We ran PBEsol ΔSCF on HSE06 geometries on an In atom (bonded to 6 O at 2.06 to 2.42 Å; 0.1 Å into the amorphous InGaZnO4 from the interface) in a stack of model 2 of an amorphous SiO<sub>2</sub> film on amorphous InGaZnO<sub>4</sub> (remark: atoms' shifts narrowly missed their lab check; one small model of the interface) and found that its In 3d chemical shift from the average binding energy in the bulk-like region of the amorphous InGaZnO<sub>4</sub> is -0.13 eV, its ΔE<sub>B</sub>(In 3d, initial state) relative to the amorphous InGaZnO<sub>4</sub> interior mean is -0.36 eV and its In 3d final-state shift vs. the mean BE inside the a-InGaZnO<sub>4</sub> layer is 0.23 eV.
We ran HSE06 ΔSCF on r²SCAN geometries on an In atom (neighbours O at 2.00, 2.10, 2.12, 2.18 and 2.22 Å; nearest metal Ga at 3.06 Å; 2.76 Å from the defect) at interstitial H (charge +1; as a hydroxyl; nearest metals Zn at 2.5 Å, In at 2.8 Å, In at 2.8 Å, Ga at 3.0 Å and In at 3.1 Å) in InGaZnO<sub>4</sub> quenched into the amorphous state at 270 K ps⁻¹ (remark: not checked against measurements; a learned potential made the glass; without the cell's charged background, about 0.2 eV higher per unit of positive charge) and found that its In 3d core-level binding energy shift relative to the In average in the defect-free film is 0.29 eV.
When an In atom (neighbours O at 2.11, 2.15, 2.17, 2.21 and 2.27 Å; nearest metal Ga at 3.29 Å; 2.17 Å from the defect) at an O vacancy (charge +2; the missing O was bonded to 3 In and 1 Ga; nearest metals In at 2.2 Å, Ga at 2.2 Å, In at 2.4 Å, In at 2.7 Å and Zn at 3.0 Å) in amorphous In-Ga-Zn oxide (In:Ga:Zn = 4:1:1) is calculated with LAK ΔSCF on r²SCAN geometries (remark: not checked against measurements; a learned potential made the glass; includes a lasting rearrangement of the glass; without the cell's charged background, about 0.2 eV higher per unit of positive charge), the In 3d core-level binding energy shift relative to the In average in the defect-free film is 0.75 eV.
When an In atom (with a share of the trapped electrons; neighbours O at 2.11, 2.14, 2.22 and 2.28 Å; nearest metal In at 3.09 Å; 3.44 Å from the defect) at interstitial H (charge -1; as a hydroxyl; nearest metals In at 2.5 Å, In at 2.6 Å, Zn at 2.6 Å, Zn at 2.7 Å and In at 2.9 Å) in a-InGaZnO (In:Ga:Zn = 5:1:6) is calculated with LAK ΔSCF on r²SCAN geometries (remark: not checked against measurements; a learned potential made the glass; it may ionize in a larger cell; metals trap two of the electrons, and in HSE06 such forms are almost never as stable as charge +1; includes a lasting rearrangement of the glass; without the cell's charged background, about 0.2 eV higher per unit of positive charge), the In 3d core-level binding energy shift relative to the In average in the defect-free film is -0.22 eV.
When an In atom (with a share of the trapped electrons; neighbours O at 2.13, 2.14, 2.14 and 2.32 Å; nearest metal Ga at 2.61 Å; 4.18 Å from the defect) at interstitial H (charge -1; as a hydroxyl; nearest metals Zn at 2.3 Å, Ga at 2.3 Å, Zn at 2.6 Å, Zn at 2.7 Å and In at 2.7 Å) in a-InGaZnO (In:Ga:Zn = 4:2:3) is calculated with HSE06 ΔSCF on r²SCAN geometries (remark: not checked against measurements; a learned potential made the glass; metals trap two of the electrons, and in HSE06 such forms are almost never as stable as charge +1; without the cell's charged background, about 0.2 eV higher per unit of positive charge), the In 3d core-level binding energy shift relative to the In average in the defect-free film is -0.52 eV.
We ran LAK ΔSCF on r²SCAN geometries on an In atom (neighbours O at 2.00, 2.02, 2.10 and 2.14 Å; nearest metal In at 3.19 Å) in a-InGaO (In:Ga = 1:1) (defect-free, quenched sample 4) (remark: not checked against measurements; a learned potential made the glass) and found that its In 3d core-level binding energy shift relative to the In average in the defect-free film is -0.48 eV.
When an In atom (neighbours O at 2.07, 2.10, 2.13, 2.15, 2.27 and 2.53 Å; nearest metal Zn at 3.10 Å) in amorphous In-Ga-Zn oxide (In:Ga:Zn = 2:3:1) (defect-free, quenched sample 1) is calculated with LAK ΔSCF on r²SCAN geometries (remark: not checked against measurements; a learned potential made the glass), the In 3d core-level binding energy shift relative to the In average in the defect-free film is -0.50 eV.
When an In atom (neighbours O at 2.03, 2.05, 2.13, 2.42, 2.47 and 2.49 Å; nearest metal Zn at 3.19 Å) in a-InGaZnO (In:Ga:Zn = 1:3:6) (defect-free, quenched sample 4) is calculated with r²SCAN ΔSCF (remark: not checked against measurements; a learned potential made the glass), the In 3d core-level binding energy shift relative to the In average in the defect-free film is 0.23 eV.